Simulation summary

| Compound | Space group | Method | Band-gap ZPR (fixed lattice) [meV] | Fixed-cell bandgap shift ΔEg at T = 300 K [meV] |
|---|---|---|---|---|
| NaZrReH6 | F-43m | PBEsol's harmonic phonons | -382 | -534 |